Simulation summary

Zr adatom on CrB-structured ZrAl(001) with mixed Al–Zr termination, ideal, unreconstructed surface by PBEsol + transition-state theory with r2SCAN vibrations (remark: the same calculation in r2SCAN missed its lab check on pure metals' adatoms; its lowest form is Zr on Al's site plus Al adatom; a lower path may exist; this ideal face wouldn't be stable in equilibrium) -> log10 of the defect's own diffusion coefficient in cm²/s at 300 °C (across [100]) -19.1
CH3C* dissociation into CH3* and C* on the Al/Rh-terminated RhAl(110) surface by harmonic transition-state theory on RPBE//rev-vdW-DF2 -> log10 of the forward rate constant in s⁻¹ (200 °C) -11.2, log10 of the forward rate constant in s⁻¹ (300 °C) -7.1, log10 of the forward rate constant in s⁻¹ (400 °C) -4.2, log10 of the backward rate constant in s⁻¹ (300 °C, per site at unit coverages) 6.6
wurtzite-structure Al0.75Sc0.25N with 8.33% of its cation sites occupied by La, (0001) monodomain film, in-plane biaxial strain +3%, a single quasi-random Al32Sc12La4N48 configuration by LDA (remark: the same calculation in r2SCAN+rVV10 missed its lab check) -> piezoelectric constant d33,f of a clamped film (along its normal) 22.42 pm/V
Si (silicon), Zn_Si-Cu_i pair, charge 0, spin 1/2, about Cs symmetry, nucleus: Si with 4 Si at 2.35 to 2.36 Å, 3.81 Å from the atom with the most spin, mean of 2 alike by r2SCAN on HSE06 geometries -> net spin on the atom (in its Voronoi cell) 0.016 electrons
one Mg atom on substrate-free graphene with a V6 hole (one C6 ring removed) and one F attached to each of its 6 rim atoms, adsorbed state, relaxed by r2SCAN+rVV10 (remark: the spin state depends on the k-mesh) -> Hirshfeld moment of Mg 0.83 μB, net spin moment 1.32 μB
isolated neutral Cs–Re atom pair, in the lowest electronic state located by scalar-relativistic r2SCAN -> highest occupied orbital energy (0.9 Å apart) -4.91 eV, highest occupied orbital energy (1 Å apart) -4.93 eV, highest occupied orbital energy (1.1 Å apart) -4.92 eV, highest occupied orbital energy (1.2 Å apart) -4.52 eV, highest occupied orbital energy (1.3 Å apart) -5.04 eV, highest occupied orbital energy (1.4 Å apart) -4.37 eV
O vacancy in amorphous HfO2 stack with TaN(001) electrodes and 4.8 extra O per nm², 2.0 angstrom from the electrode's outer atomic plane at interface no. 1, bonding partners 2 Hf and 1 Ta, 8.0×10¹³ per square centimetre by r2SCAN (remark: one site in one model; includes another atom's leaving its site; only metastable here; only its sign was checked against measurements) -> shift of the electron barrier (positive if the effective work function rises) -0.03 eV
gas-phase reaction RhCl2 → RhCl + Cl by a collision-limit estimate on ωB97M(2)//PBE0-D3(BJ) (remark: not checked against measurements; spin-orbit coupling is treated only roughly) -> log10 of an upper bound on the high-pressure rate constant in s⁻¹ (200 °C) -17.9, log10 of an upper bound on the high-pressure rate constant in s⁻¹ (300 °C) -11.9, log10 of an upper bound on the high-pressure rate constant in s⁻¹ (400 °C) -7.7
iridium deposition via IrH(PF3)4(g) + 2 O2(g) → Ir(s) + 4 POF3(g) + 1/2 H2(g) by RPBE//rev-vdW-DF2 (remark: this method missed its lab check, putting depositions too far uphill) -> electronic reaction energy -8.57 eV, reaction free energy with each gas at 1 bar (200 °C) -9.39 eV, reaction free energy with each gas at 1 bar (300 °C) -9.56 eV, reaction free energy with each gas at 1 bar (400 °C) -9.71 eV
monoclinic hafnia in P2_1/c, Ni_Hf defect, charge +2, spin 1, about C1 symmetry, nucleus: O with 1 Ni at 1.94 Å and 2 Hf at 2.33 to 2.48 Å, with the most spin by DD-PBE0 on HSE06 geometries (remark: a lower, rearranged state exists) -> isotropic ¹⁷O hyperfine coupling a -30.2 MHz, axial ¹⁷O hyperfine coupling b (A∥ = a + 2b) -63.5 MHz, quadrupole coupling eQVzz/h of ¹⁷O -12.5 MHz, net spin on the atom (in its Voronoi cell) 0.929 electrons
4H-silicon carbide, P_Si-C_i pair, 4H polytype, charge 0, spin 1/2, on the hexagonal site of Si, about Cs symmetry, nucleus: Si with 4 C at 1.83 to 1.89 Å, 3.62 Å from the atom with the most spin, mean of 2 alike by HSE06 (remark: the isotropic part lacks core polarization) -> isotropic ²⁹Si hyperfine coupling a -13.0 MHz, axial ²⁹Si hyperfine coupling b (A∥ = a + 2b) -0.97 MHz
hydroxylated α-cristobalite SiO2(101) with 4.9 single silanols per nm², reaction La-O-H* + HfCl4 → La-O-HfCl3* + HCl (next cycle's ligand exchange; following O-H* + LaCp3 → O-La(C5H5)2* + CpH and then O-La(C5H5)2* + H2O → O-La(C5H5)(OH)* + CpH and then O-La(C5H5)(OH)* + H2O → O-La(OH)2* + CpH; the grafted La is bonded to two O and two OH of the surface), A = 1.63 nm² per surface cell by r2SCAN+rVV10 (remark: other bonds change too; the reference surface relaxed to a lower form) -> zero-point correction to the activation barrier (from the adsorbed state) -0.13 eV, zero-point correction to the transition-state energy (relative to the separated reactants) -0.07 eV, zero-point correction to the reaction energy (from the separated reactants to the separated products) -0.10 eV
reduced-density amorphous InGaZnO4 (ρ = 5.24 g cm⁻³), Ga atom (neighbours O at 1.84, 1.88 and 1.88 Å; H at 1.63 Å; nearest metal In at 3.01 Å; 1.62 Å from the defect) at an O vacancy holding two H (charge +2; as one H on metal and a hydroxyl; the missing O was bonded to 1 In, 1 Ga and 1 Zn; nearest metals Ga at 1.6 Å, Zn at 2.0 Å, Zn at 3.0 Å, In at 3.0 Å and In at 3.6 Å) by LAK ΔSCF on r2SCAN geometries (remark: not checked against measurements; a learned potential made the glass; without the cell's charged background, about 0.2 eV higher per unit of positive charge) -> core-level Ga 2p binding-energy shift (relative to its element's mean in the defect-free film) 0.35 eV
gas-phase ion-pair formation e⁻ + SiMe2(NiPr2) → SiMe2⁻ + NiPr2⁺ (rearranged) + e⁻ by B2GP-PLYP-D3(BJ)//ωB97X-D3(BJ) (remark: not checked against measurements) -> thermochemical threshold energy at 0 K 7.49 eV
gaseous TiOBr2⁻, doublet, anion of: dibromooxotitanium by ωB97X-D3(BJ) -> Hirshfeld charge on the Ti atom 0.27 e, Hirshfeld charge on the O atom -0.51 e, Hirshfeld charge on each Br atom -0.38 e, Hirshfeld spin population on the Ti atom 1.00, Hirshfeld spin population on the O atom -0.03, Hirshfeld spin population on each Br atom 0.01
unsupported 4-cation-layer ZrO2 (112) slab cleaved from the tetragonal P42/nmc phase, orientation given in the axes of a 3.6 × 3.6 × 5.2 Å cell, both faces clean by LDA on r2SCAN+rVV10 geometries (remark: not checked against measurements; the film left that phase as it relaxed, and what it became depends on the search) -> excess energy per surface area (mean of both faces, relative to the crystal) 1.514 J/m², energy relative to the bulk monoclinic (P21/c) phase 928.6 meV per cation, magnitude of the difference between its faces' vacuum levels 0.00 eV
gas-phase silylation Ti(N(CH3)2)3Cp + SiH4 → Ti(N(CH3)2)3(SiH3) + CpH by transition-state theory with Eckart tunneling on PBE0-D3(BJ)//ωB97X-D3(BJ) (remark: not checked against measurements) -> log10 of the rate constant in cm³ molecule⁻¹ s⁻¹ (100 °C, high-pressure limit) -43.4, log10 of the rate constant in cm³ molecule⁻¹ s⁻¹ (200 °C, high-pressure limit) -37.2, log10 of the rate constant in cm³ molecule⁻¹ s⁻¹ (300 °C, high-pressure limit) -33.0, log10 of the rate constant in cm³ molecule⁻¹ s⁻¹ (400 °C, high-pressure limit) -30.1
tetragonal (P42/nmc) Hf0.5Zr0.5O2:Er with Er at a cation-site fraction of 12.5% and compensating V_O at an O-site fraction of 3.12%, no applied stress, one SQS realization with cell contents Hf14Zr14Er4O62 by PBEsol (remark: the same calculation in r2SCAN+rVV10 missed its lab check) -> energy relative to the polar Pca21 phase -13.1 meV per formula unit
stack of monoclinic HfO2(010) between Pt(111) electrodes, interface index 1 by PBEsol (remark: one small model of the interface; the same calculation in HSE06 failed its lab check on electron barriers) -> hole barrier from the Fermi level to the oxide's VBM 2.05 eV
gas-phase ligand exchange between AlH(CH3)2 and Al(C2H5)3 to form Al(C2H5)(CH3)2 and AlH(C2H5)2 by ωB97X-D3(BJ) -> Al-C distance (new bond in the first product) 1.96 Å, Al-C Mayer bond order (new bond in the first product) 1.01, Hirshfeld charge on the Al in the first product 0.58 e, Al-H distance (new bond in the second product) 1.60 Å, Al-H Mayer bond order (new bond in the second product) 0.95, Hirshfeld charge on the Al in the second product 0.54 e
isolated neutral Cr–Mn atom pair, most stable electronic state found within the spin-unrestricted approach by scalar-relativistic r2SCAN -> net number of unpaired spins (0.25 Å apart) 1, net number of unpaired spins (0.3 Å apart) 1, net number of unpaired spins (0.35 Å apart) 1, net number of unpaired spins (0.4 Å apart) 1, net number of unpaired spins (0.45 Å apart) 1, net number of unpaired spins (0.5 Å apart) 1
bare ruthenium (0001) substrate, band of the up-and-down vibration of H bonded to three Ru (one mode per cell) at the reacting site after the step N2H4 → NHNH2* + H* (N2H4 dissociates at a bond to H), in-plane cell area of 1.0 nm² by PBEsol (remark: such values missed their lab check in r2SCAN+rVV10; the product may have lower forms) -> harmonic wavenumber 1130 cm-1
clean (001) surface of monoclinic WO3, ordered monolayer of the carboxylic acid C19H38O2 (R-COOH → RCOO* + H*, R = octadecyl, H* on a surface anion) by r2SCAN+rVV10 on rev-vdW-DF2 geometries (remark: not checked against measurements; a small difference, which magnifies errors; at one density or more, protons moved, so the layer isn't quite the equation's product) -> reaction energy per added molecule (on going from 1.84 to 3.69 per nm², negative if favourable) -3.0 eV
single O2 molecule in an interstitial position in amorphous 3:1 In-Ga oxide, void-adjacent site where it sits as triplet O2 in charge state 0, neither O bonded to a metal, EF at the CBM, relative to O2 gas by HSE06 (relaxed in HSE06) (remark: a learned potential made the glass; not checked against measurements, and a related check on crystals missed; without dispersion; one site in one model) -> formation energy (charge 0) 1.19 eV, formation energy (charge -1) 0.58 eV, formation energy (charge -2) 0.45 eV
hexagonal lanthana, Hf_i defect, most stable configuration on the diffusion path by r2SCAN (remark: not checked against measurements) -> relaxation volume (charge +4, Fermi level at the valence band top) 40.8 Å³, relaxation volume (charge +4, Fermi level at the conduction band bottom) 42.0 Å³
the gas-phase dissociation Nb(O)Me → NbO + CH3 by CCSD(T)//ωB97X-D3(BJ) (remark: not checked against measurements; some of this molecule's thresholds have a large triples correction) -> bond dissociation energy at 0 K 2.54 eV
Ta(NH2)Cl* → Ta(NH2)* + Cl* on the N-terminated ε-TaN(10-11) surface by RPBE//rev-vdW-DF2 -> activation barrier from the adsorbed reactant 0.79 eV
porous organosilica glass (SiCOH) with Me/Si = 2/3 (simulation cell: Si27C18O45H54), one H2O molecule, diffusion bottleneck in a single cell, its center 2.9 Å from the closest atom of the guest-free glass, closest contact d(H–O) = 2.08 Å by transition-state theory on r2SCAN+rVV10 (remark: this method missed its lab check on average over such films; the glass is a bond-switching model; may hold only below about 10^5 Pa; a lower path may be missing; uncertain by an order of magnitude or more; a real film may be far more permeable) -> log10 of the permeability in mol/(m s Pa) (that cell's, dilute gas, 25 °C) -10.4
amorphous mixed oxide of indium, gallium and zinc in the atomic proportions 1:3:2, interstitial H (charge 0; as H on metal; nearest metals Zn at 1.8 Å, Ga at 1.9 Å, Ga at 2.8 Å, Ga at 2.8 Å and Zn at 3.1 Å) by LAK on r2SCAN geometries (remark: not checked against measurements; a learned potential made the glass; this form is never the stable one in HSE06) -> standard deviation of the whole ESR pattern from In, Ga and H hyperfine splittings 15.7 mT, standard deviation of the whole ESR pattern from In, Ga and H hyperfine splittings (without the nucleus that adds most) 9.0 mT, participation ratio of the spin (as a share of a cell of about 170 atoms) 0.037
polar Pca2₁ phase of ZrO2 with 18.8 cat.% Dy and compensating vacancies on 4.69% of O sites, zero stress, single Zr26Dy6O61 SQS, single domain, axis 1 ∥ long axis, axis 3 ∥ P (fluorite reference) by HSE06 (remark: not checked against measurements; the polar phase is strongly distorted; a more distorted form of the stress-free polar phase is lower) -> piezoelectric constant d33 0.1 pm/V, piezoelectric constant d31 1.5 pm/V, piezoelectric constant d32 -1.3 pm/V, piezoelectric constant d15 3.5 pm/V, piezoelectric constant d24 11.7 pm/V, piezoelectric constant d33,f of a clamped film (along c) -0.08 pm/V
W(110) (clean surface), reaction HfCp(NMe2)3 → Hf(C5H5)(NMe2)2* + NMe2* (HfCp(NMe2)3 = (cyclopentadienyl)tris(dimethylamido)hafnium) at a full inhibitor layer of acetic acid (bound by AcOH → C2H3O2* + ½ H2; 7.4 per nm²), surface cell area 1.48 nm², p = 10 Pa by transition-state theory on rev-vdW-DF2//r2SCAN+rVV10 (remark: not checked against measurements; from a constrained structure, not a true saddle; the inhibitors move aside, over an unknown barrier; with estimated vibrations) -> log10 of the rate constant of the reaction from the adsorbed state in s⁻¹ (250 °C) -67.7
NiSi(111), Ni/Si-terminated: cyclo[CH(SiCl2)CHCHCHCH]* → cyclo[CH(SiCl)CHCHCHCH]* + Cl* by r2SCAN+rVV10//rev-vdW-DF2 (remark: the same calculation in rev-vdW-DF2 missed its lab check) -> activation barrier from the adsorbed reactant 0.30 eV